First-principles data

Formula  System  Method  Remark  Initial-state Ga 1s binding-energy shift (relative to its element's mean in the defect-free film) [eV]  Initial-state Ga 1s binding-energy shift (relative to the same atom without the defect) [eV]
a-InGaZnO4 cooled at a rate of 3 × 10¹² K/s  Ga atom (bonded to 4 O; 3.30 Å from the defect) at an O vacancy holding one H (charge -1; as H on metal; the missing O was bonded to 1 In, 1 Ga and 2 Zn; nearest metals Zn at 1.6 Å, Zn at 1.9 Å, Ga at 2.2 Å, In at 2.6 Å and Ga at 3.0 Å)  r2SCAN meta-GGA  not checked against measurements; a learned potential made the glass; metals trap two of the electrons, and in HSE06 such forms are almost never as stable as charge +1; without the cell's charged background, about 0.2 eV higher per unit of positive charge; with the core hole its sign may differ  -0.16  0.03
amorphous Ga2O3  Ga atom (bonded to 4 O; 2.84 Å from the defect) at an O vacancy holding two H (charge +2; as one H on metal and a hydroxyl; the missing O was bonded to 4 Ga; nearest metals Ga at 1.8 Å, Ga at 2.1 Å, Ga at 2.2 Å, Ga at 2.4 Å and Ga at 3.3 Å)  r2SCAN meta-GGA  not checked against measurements; a learned potential made the glass; without the cell's charged background, about 0.2 eV higher per unit of positive charge; with the core hole its sign may differ  0.27  0.32
amorphous indium gallium zinc oxide with an atomic ratio of In:Ga:Zn = 1:2:1  Ga atom (bonded to 4 O; 3.25 Å from the defect) at an O vacancy (charge +2; the missing O was bonded to 2 Ga and 1 Zn; nearest metals Zn at 2.1 Å, Ga at 2.7 Å, Ga at 2.9 Å, Ga at 3.3 Å and Ga at 3.3 Å)  r2SCAN meta-GGA  not checked against measurements; a learned potential made the glass; includes a lasting rearrangement of the glass; without the cell's charged background, about 0.2 eV higher per unit of positive charge; with the core hole its sign may differ  0.29  0.03